{"formula": "rhombohedral Bi₂AlRuO₆", "sg": "R3", "case": "1 + 1 superlattice", "xc": "HSE", "max. atomic spin moment m_s [μB]": 0.772}
{"formula": "CoCl₂ (cobalt chloride)", "case": "two-dimensional structure, two layers, parallel, Cl over a deeper Cl", "xc": "GGA-PBEsol", "max. atomic spin moment m_s [μB]": 2.441}
{"formula": "AlVSe4", "sg": "P2/m", "xc": "HSE", "max. atomic spin moment m_s [μB]": 1.272}
{"formula": "VPO₃", "case": "two-dimensional structure, two layers, turned 180°, O over O", "xc": "PBE+D3(BJ)", "remark": "doubtful: the run may have ended in a false, metastable or unconverged electronic or spin state", "max. atomic spin moment m_s [μB]": 2.257}